DFT results

Calculations on the reaction Zn-O-H* + Sn(NMe2)4 → Zn-O-Sn(NMe2)3* + HNMe2 (next cycle's ligand exchange; following O-H* + ZnMe2 → O-ZnMe* + CH4 and then O-ZnMe* + H2O → O-Zn(OH)* + CH4; the grafted Zn is bonded to one O and one OH of the surface) on α-cristobalite SiO2(101) with 4.9 single silanols per nm² (1.63 nm² cell) with rev-vdW-DF2//r2SCAN+rVV10 (remark: not checked against measurements) yield an E_ads before reaction (negative = bound) of -1.72 eV, a reaction energy after byproduct desorption, relative to the separated reactants of -1.04 eV, a reaction energy ΔE at the best site sampled, with reactants and products at infinite separation of -1.10 eV, a reaction energy ΔE from non-interacting reactants to adsorbed products, desorption not included of -1.81 eV and a gaseous product desorption energy of 0.77 eV.